First-principles data

- reaction SiCl* → Cl* + Si* on Ru/Si-terminated CsCl-type RuSi(110) precovered with 6.2 P per nm², 0.97 nm² cell: harmonic transition-state theory on rev-vdW-DF2 (remark: this method missed its lab check on clean surfaces' barriers; the surface itself rearranges; the barrier may be too high, as the path starts above the reactants' lowest state) log10 k<sub>b</sub> (s⁻¹ per site, unit coverages) at 300 °C 12.6
- the reaction Si3H8* → SiH3SiH2SiH2* + H* on Ni/Si-terminated NiSi(111) precovered with 1.9 (EtCp) per nm², 1.54 nm² cell: harmonic transition-state theory on RPBE//rev-vdW-DF2 (remark: a lower path, on which other bonds change too, may exist) log10 k<sub>b</sub> (s⁻¹ per site, unit coverages) at 300 °C -5.3, common logarithm of the reaction probability per surface collision from the gas phase at 300 °C, layer blocking not included -17.7